Simulation summary

Crystal  Space group  System  Theory  Mean nearest-neighbour (NN) spacing [Å]  Slab thickness between the outermost nuclei [Å]  Shortest interatomic distance d_min [Å]
(100)-oriented CaBe2Ge2 surface  P4/nmm  10.1 Å thin film  GGA-PBE  2.476  8.398  2.280